Calculated properties

According to r2SCAN+rVV10, the (010) face of Ba4In6O13 [Iba2] (against: water) has a semilocal IP of 5.34 eV and a semi-local DFT electron affinity (EA) of 4.52 eV.